We ran r2SCAN meta-GGA on MgTe (space group #223) and found that its net spin moment is 0.00 μB per atom.

We ran r2SCAN meta-GGA on Cs2GeSb2 (space group #72) and found that its net spin moment is 0.00 μB per atom.

When Zn on Ga's site in LiGaS2 (space group I-42d) is calculated with r2SCAN+rVV10, against HSE06's band edges, the dopant acceptor ionisation energy from the valence-band edge is 0.77 eV and the deepest defect energy level (above the VBM or below the CBM, whichever is closer) is 0.77 eV.

When Ba3Ge4S (space group #62) is calculated with HSEsol, the net spin moment is 0.00 μB per atom.